Computed values

At the r2SCAN level, BaMg2AgGa [I4mm] (remark: metallic, and in good metals electrons carry most of the heat) shows a ratio of bulk modulus to shear modulus of 2.73, a longitudinal speed of sound of 3.56 km/s, a vt of 1.77 km/s, an average sound velocity of 1.98 km/s, a Debye temperature of 199 K and an amorphous limit of the lattice thermal conductivity of 0.45 W/mK.

According to r2SCAN, Sr2Cu(SeO3)2Cl2 [P2_1/c] has an electron effective mass along [100] of 6.7 m₀.